Calculated properties

1. CoNiV$_2$Sb$_4$ (No. 164): DFT (PBEsol) volume per atom 17.8 A^3/atom